compound & space group & system & method & remark & result \\
\hline
CrGaSe3 & P2_1/m & nanosheet, 1 ML & r2SCAN & - & hole mass (harmonic mean over directions) 0.483 m_e; largest spin moment on one atom 3.047 μB \\
NaLiZnO2 & C2/m & - & PBEsol & doubtful & hole mass (harmonic mean over directions) 0.940 m_e \\
Cs2PdH2 & Pnnm & - & r2SCAN & doubtful & hole mass (harmonic mean over directions) 1.842 m_e \\
AsP3Se6 & Cm & - & r2SCAN+D3(BJ) & doubtful & hole mass (harmonic mean over directions) 0.479 m_e \\
ScAlCl6 & R3 & - & LAK & - & hole mass (harmonic mean over directions) 2.031 m_e \\
Li3AlGa2O6 & C2/m & - & LDA & - & hole mass (harmonic mean over directions) 1.595 m_e \\
KLi2As & R-3m & - & TASK & - & hole mass (harmonic mean over directions) 0.534 m_e \\
CdSn3At8 & Pm & - & rVV10 & doubtful & hole mass (harmonic mean over directions) 0.674 m_e \\
NaLiMnI3Br & P1 & - & PBEsol & - & hole mass (harmonic mean over directions) 1.406 m_e; shear modulus (Hill average) 1.77 GPa; Young's modulus (Hill average) 4.86 GPa; highest zone-centre vibration of the computed cell 303.5 cm⁻¹; largest spin moment on one atom 4.292 μB; energy of mixing from NaLiMnI4 and NaLiMnBr4 in the I-4 structure 0.439 meV/atom \\
LaLu2NbO7 & Cmcm & - & r2SCAN & doubtful: the cell isn't fully relaxed & hole mass (harmonic mean over directions) 1.768 m_e; energy of mixing from La3NbO7 and Lu3NbO7 in the Cmcm structure -40.81 meV/atom \\
ordered W0.5Mo0.5SSe & Pmc2_1 & nanosheet, 2 monolayers & r2SCAN+rVV10 & - & hole mass (harmonic mean over directions) 1.240 m_e \\
Pb2CdO2Cl2 & C2/m & nanosheet, 2 monolayers & rev-vdW-DF2 & - & hole mass (harmonic mean over directions) 1.775 m_e \\
zinc orthoarsenite & P2_1/c & - & optB86b-vdW & doubtful & hole mass (harmonic mean over directions) 2.957 m_e \\
Hf2ZrS2Se4 & C2/m & nanosheet, 1 ML & rVV10 & - & hole mass (harmonic mean over directions) 0.198 m_e \\
cobalt phosphosulphide & Pmn2_1 & - & mBEEF & - & hole mass (harmonic mean over directions) 0.386 m_e \\
silver tetrachloroaurate & C2/c & nanosheet, 2 monolayers & r2SCAN+D3(BJ) & doubtful & hole mass (harmonic mean over directions) 1.386 m_e \\